Computed values

Q: What does ωB97X-D3(BJ) give for the gas-phase proton-transfer reaction PtCl2(CO)2 + H2O2 → Pt(OOH)Cl(CO)2 + HCl?
A: The Pt-O distance (new bond in the first product) is 1.96 Å, the Pt-O Mayer bond order (new bond in the first product) is 0.76, the Hirshfeld charge on the Pt in the first product is 0.36 e, the H-Cl distance (new bond in the second product) is 1.28 Å and the H-Cl Mayer bond order (new bond in the second product) is 0.99.